A neutral Ca vacancy defect (Vac_Ca) (8-fold site) in Ca2PtGe2 [C2/m, #12] (30-atom supercell) was studied in optB88-vdW, where its density of states within about 0.4 eV of the Fermi level equals 0.485 states/eV per atom.
A neutral Ga antisite on the Mg site (Ga_Mg) (next to 12 Mg) in Mg14GaSn [P-6m2, #187] (32-atom supercell) was studied in DFT-LDA, where its density of states within about 0.4 eV of the Fermi level equals 0.420 states/eV per atom.
Within DFT-LDA, Pb at the Si position (Pb_Si) in TaSi2 (tantalum disilicide) [P3212, #153] (1/18 substitution) is found to have a density of states within about 0.4 eV of the Fermi level of 0.304 states/eV per atom.
Within GAM, Mg at the Cu position (Mg_Cu) (site 2 of 2) in Ni2Ag2Cu2Al9 [P3m1, #156] (1/6 substitution) is found to have a density of states within about 0.4 eV of the Fermi level of 0.256 states/eV per atom.
Pd at the Rh position (Pd_Rh) (site 2 of 4) in Ca3Rh8In [R3m, #160] (1/32 substitution) was studied in DFT (PBEsol), where its density of states within about 0.4 eV of the Fermi level equals 1.018 states/eV per atom.
Within hybrid DFT (HSE06), Ga at the Ir position (Ga_Ir) in Cu3Au-type VIr3 (1/24 substitution) is found to have a density of states within about 0.4 eV of the Fermi level of 0.381 states/eV per atom.
A neutral Ta antisite on the Mo site (Ta_Mo) (site 1 of 4) in TaMo4CN4 [P3m1, #156] (40-atom supercell) was studied in DFT (r2SCAN), where its density of states within about 0.4 eV of the Fermi level equals 0.373 states/eV per atom.
Within DFT (r2SCAN), Y substituting for Sr (site 1 of 2) in Sr3Zr2RuO9 [P4/mmm] (1 in 6) is found to have a density of states within about 0.4 eV of the Fermi level of 0.121 states/eV per atom, a spin polarisation near the Fermi level of -82.56 % and a largest spin moment on one atom of 1.016 μB.